Task: estimate the DFT (PBEsol) result for SrCaZn2O4 [Pmn21].
Answer: excess enthalpy over a mechanical mixture of Pnma SrZnO2 and Pnma CaZnO2 13.01 meV/atom